{"compound": "RhSnBr5", "space_group": "P21", "method": "r2SCAN meta-GGA", "calculated density [g/cc]": 4.26, "energy above the lowest-energy combination of other phases [meV atom⁻¹]": -7, "cohesion energy [eV atom⁻¹]": 2.89}